At the DFT (r2SCAN) level, monoclinic In4SnO8 (space group C2/m) (remark: doubtful) shows a hole effective mass (harmonic mean over directions) of 3.729 m0.

At the HSE12 level, Pt2Cu3Ag3 (space group Fmmm) shows an atomic volume of 14.9 Å3/atom.